DFT results

Within r²SCAN, an O atom (bonded to 1 In and 3 Zn; 3.68 Å from the defect) at an O vacancy (charge +2; the missing O was bonded to 4 Zn; nearest metals Zn at 1.7 Å, Zn at 2.1 Å, Zn at 2.9 Å, Zn at 2.9 Å and Zn at 3.0 Å) in amorphous oxide of In and Zn in the atomic ratio 1:5 (remark: such values missed their lab check; a learned potential made the glass) is found to have a ¹⁷O NMR quadrupolar coupling parameter C_Q of 4.31 MHz and an EFG tensor asymmetry of 0.38. gaseous HfCl (name: hafnium monochloride) was studied in CCSD(T)//ωB97X-D3(BJ) (remark: not checked against measurements; includes a large, rough spin-orbit shift), where its VIE equals 7.19 eV, its adiabatic ionization energy equals 7.07 eV, its EA_ad equals 0.38 eV and its VDE (anion) equals 0.49 eV. the gas-phase ion-pair formation e⁻ + CoCl(tmeda) → Co(tmeda)⁺ + Cl⁻ + e⁻ (tmeda: tetramethylethylenediamine) was studied in ωB97M-V//ωB97X-D3(BJ) (remark: not checked against measurements), where its thermochemical threshold at 0 K equals 5.91 eV. The reaction EtOH → C2H5O* + H* (by C-H scission; EtOH = ethanol) on clean (0001) facet of Ru (1.01 nm² supercell, gas pressure 10 Pa) was studied in transition-state theory on r2SCAN+rVV10 (remark: this method missed its lab check on sticking probabilities), where its Arrhenius E$_a$ of the reaction from the adsorbed state at 250 °C equals 0.43 eV, its log10 A (s⁻¹), reaction from the adsorbed state, 250 °C equals 12.0, its log10 of the first-order rate constant for reaction of the adsorbed species, in s⁻¹, at 250 °C equals 7.9, its log10 of the reverse rate constant in s⁻¹ at 250 °C equals 4.9 and its log10 of the probability of reaction per gas-surface collision at 250 °C equals -0.2. Within harmonic transition-state theory on r2SCAN+rVV10//rev-vdW-DF2, the reaction AlH(acac)* → Al(acac)* + H* on Rh(111) (acac: acetylacetonate) (remark: the same calculation in rev-vdW-DF2 missed its lab check on barriers; the slab's lower magnetic state isn't used) is found to have a log10 of the forward rate coefficient in s⁻¹ at 200 °C of 12.5, a log10 of the forward rate coefficient in s⁻¹ at 300 °C of 12.7, a log10 of the forward rate coefficient in s⁻¹ at 400 °C of 12.8 and a common logarithm of the rate constant of the back reaction in s⁻¹ per site, at 300 °C and unit coverages of 13.1. the F dopant at the O site of amorphous In-Ga-O with cation ratio In:Ga = 2:1 was studied in r²SCAN (remark: a learned potential made the glass; not checked against measurements; the sites that gave a value needn't be typical), where its SD over sites of the energy of incorporation from ½F$_2$ into an existing oxygen vacancy (charge 0 before, +1 after, Fermi level at the conduction band edge) equals 0.27 eV and its SD over sites of the energy of incorporation from ½F$_2$ into an existing oxygen vacancy (charge +2 before, +1 after, Fermi level at the conduction band edge) equals 0.42 eV. The reaction Ga* + F* + Sn(acac)2(g) → Ga(acac)* + SnF(acac)(g) at a top Ga atom (originally bonded to 3 N and 3 F) on GaN(0001), with three F for every four top Ga atoms (1.40 nm² slab cell) was studied in rev-vdW-DF2//r2SCAN+rVV10 (remark: not checked against measurements; the polar slab has an unscreened field), where its ligand uptake energy (negative = exothermic) equals -1.66 eV. The B$_{\mathrm{Be}}$ defect in wurtzite BeO (q = +1) was studied in r²SCAN, where its B self-force constant along the softest principal axis equals 27.9 eV/Å², its intermediate principal value of the onsite force-constant tensor Φ$_{ii}$ of the boron atom equals 28.8 eV/Å² and its maximum principal value of the onsite force-constant tensor Φ$_{ii}$ of the boron atom equals 28.8 eV/Å². The reaction O-H* + MoO2Cl2 → O-MoO2Cl* + HCl at a full inhibitor layer of pinacolborane (bound by HBpin + H* → BC6H12O2* + H2; 2.8 per nm²) on a-SiO$_2$ slab with 4.1 surface OH per nm² (in-plane cell area 1.45 nm²) was studied in optB88-vdW//r2SCAN+rVV10 (remark: not checked against measurements; one patch of a glass that a learned potential made; the reference layer relaxed to a lower form; the slab has a lower form), where its E$_{TS}$ relative to the separated reactants equals 1.14 eV, its activation barrier relative to the adsorbed state equals 1.75 eV, its final-state energy with products adsorbed, relative to reactants at infinite separation equals 1.00 eV and its reaction energy between isolated reactants and isolated products equals 0.94 eV. The reaction HBr(g) → Br(surface) + 1/2 H2(g) on Ge(100)-p(2×2) + 4.7 Br/nm², adsorbed on the bare buckled-dimer surface (1.28 nm² slab cell) was studied in HSE06//r2SCAN+rVV10 (remark: r2SCAN+rVV10 missed its lab check on metals), where its mean energy of reaction for building up this coverage from zero equals -1.20 eV. Within ωB97M-V//ωB97X-D3(BJ), neutral loss of NCO on electron ionization of gaseous NbCl$_4$(NCO) (products: NbCl$_4$⁺ + NCO + 2 e⁻) (remark: not checked against measurements) is found to have a thermochemical threshold at 0 K of 10.89 eV. the Σ83 (119)[1-10] symmetric tilt grain boundary in fluorite CoSi2 was studied in r2SCAN + Landauer transport (remark: this method missed its lab check on pure metals' clean boundaries; a lower structure may exist; may not be converged), where its specific resistance (resistance × area) equals 1.28 fΩ m², its mean electron reflectance equals 50.3 % and its Landauer conductance per unit cross-sectional area equals 0.3938 ×10¹⁵ S/m².